Calculated properties

## methylated a-SiO2 slab modeling SiOCH, bearing 2.8 Si-CH3 groups and 1.4 OH groups per nm², tricarbonyl(trimethylenemethane)ruthenium adsorbed on a full inhibitor layer of butanoic acid (bound by nPrCOOH + OH* → C4H7O2* + H2O; 0.7 per nm²), lateral cell area: 1.45 nm²
optB88-vdW//r2SCAN+rVV10 results
remark: not checked against measurements; one patch of a glass that a learned potential made; the slab may have a lower form
energy change on adsorption of the intact molecule (negative if bound): -0.73 eV